Co substituting for Si at the (114)[1-10] symmetric tilt grain boundary in C11b MoSi2, substituting for Si 0.2 Å from the boundary plane, one solute atom per 0.81 nm² by r2SCAN (remark: not checked against measurements) → segregation energy from a substitutional site in bulk MoSi2 (negative if bound) -2.69 eV